DFT results

- zinc blende Zn0.67Mg0.33O with Sr on 4.17% of the cation sites, stress-free, one quasi-random Zn30Mg16Sr2O48 cell: r2SCAN+rVV10 mean net Bader charge of Zn 1.26 e, mean net Bader charge of Mg 1.73 e, mean net Bader charge of Sr 1.53 e, mean net Bader charge of O -1.43 e
- halite-type ZnO with manganese replacing 4.17% of the host cations, zero pressure, one Zn46Mn2O48 SQS: r2SCAN+rVV10 mean net Bader charge of Zn 1.33 e, mean net Bader charge of Mn 1.48 e, mean net Bader charge of O -1.34 e
- NaCl-type Zn0.67Mg0.33O with La on 12.5% of cation sites, compensated by 6.25% cation-site vacancies, zero pressure, one Zn23Mg16La6O48 SQS: r2SCAN+rVV10 mean net Bader charge of Zn 1.29 e, mean net Bader charge of Mg 1.75 e, mean net Bader charge of La 2.06 e, mean net Bader charge of O -1.46 e
- zinc blende Zn0.67Mg0.33O doped with Ti on 4.17% of cation sites, charge-compensated by cation vacancies on 4.17% of cation sites, zero pressure, one Zn28Mg16Ti2O48 SQS: r2SCAN+rVV10 mean net Bader charge of Zn 1.27 e, mean net Bader charge of Mg 1.73 e, mean net Bader charge of Ti 2.22 e, mean net Bader charge of O -1.41 e